Simulation summary

HSE06 hybrid DFT gives the (1 0 0) surface plane of K2PtSb2 (Cmcm) (slab thickness = 13.8 Å) an ionization energy of 3.4 eV. MVS predicts that the (1 0 0) surface plane of Ir2Ti2Y (I4/mmm) (slab thickness = 4.2 Å) has a work function of 3.8 eV. GGA-PBEsol gives the (10-10) surface of Y3CuAl3Si2 (P-62m) (17.8 Å film) a surface energy of 1.4 J/m2. r2SCAN meta-GGA gives a neutral Ge monovacancy in a sheet of Ge2PtS2Te2 (35-atom simulation cell) a net spin moment of the cell of 0.000 μB and a largest spin moment on one atom of 0.000 μB.